In₂TeS in Cm / DFT-PBEsol / energy difference ΔE with respect to the Fmmm ordered configuration -9.634 meV atom⁻¹